| Crystal | Space group | System | Method | Remark | Result |
|---|---|---|---|---|---|
| Cs₃KAu₂P₂ | Pm | - | r²SCAN0 | - | calculated widest gap near the Fermi level 2.155 eV; calculated gap between filled and empty levels 2.155 eV |
| HfTiV₂N₄ | R3m | (11-20) surface plane, t_film = 7.5 Å | PBEsol | - | density of states within about 0.2 eV of the Fermi level 0.529 states/eV per atom |
| Zn3Ta2O8 | C2/c | P substituting for O (site 4 of 4), 1 in 16 | r²SCAN+D3(BJ)-ATM | - | substitution energy 5.64 eV |
| InGaS2 | P21/m | (010) surface, 11.0 Å film | HSE06 | - | calculated band gap 1.78 eV |
| Ta₂PdC | R-3m | neutral vacancy on the tantalum sublattice (V_Ta), 28-atom supercell, referenced to the pure elements | r2SCAN | - | formation energy 2.99 eV |
| LiAgGa₂Se₄ | I-4 | neutral vacancy on the gallium sublattice (V_Ga) (site 2 of 2), 32-atom supercell, referenced to the pure elements | r2SCAN | - | formation energy 4.56 eV |
| Ba5Mg | P4/mmm | (110) surface, 12.3 Å film | r²SCAN+D3(BJ) | - | density of states within about 0.2 eV of the Fermi level 1.486 states/eV per atom |
| cubic Laves phase LaAl₂ | - | lead-for-aluminum substitution (Pb_Al), 1/32 substitution | PBEsol | - | substitution energy 0.40 eV |
| Co | Fm-3m | (111) surface, 10.0 Å film | PBEsol+DMFT | - | largest lasting moment of a d shell in the paramagnet 0.927 μB; largest instantaneous moment of a d shell 1.669 μB; mass enhancement of the quasiparticles 2.338 |
| AgCu4Al2 | - | (100) film, about 8 Å thick (on the ordered crystal's own axes) | HISS | - | calculated band gap 0.00 eV |
| SrCoSi | P4/nmm | (1 0 0) surface plane, t_film = 7.7 Å | LDA | - | density of states within about 0.2 eV of the Fermi level 0.924 states/eV per atom |
| MgZn₂WN₄ | I-42m | (1 0 0) surface plane, t_film = 9.4 Å | HSE06 | - | electron affinity 5.12 eV |
| Cd₂STe | Pmn2₁ | (1 0 0) surface plane, t_film = 10.9 Å | HSEsol | - | ionization potential 6.12 eV |
| Hf₃CoSi₃ | C2/m | - | HSE06 | doubtful: the average over energy may be far from the value at the Fermi level itself, and can even change the other way | density of states within about 0.4 eV of the Fermi level 0.356 states/eV per atom |
| GaAlPAs | P3m1 | germanium-for-phosphorus substitution (Ge_P), 1/9 substitution | MACE-MPA-0 (machine-learned potential) | - | substitution energy 1.53 eV |
| Ni6CuGe | P-6m2 | Pt substituting for Ni (site 1 of 2), 1 in 18 | PBEsol | - | lattice constant a 5.012 Å; lattice constant c 4.067 Å; mean distance from the doped site to its 12 nearest neighbours 2.547 Å; change in volume per atom 2.254 % |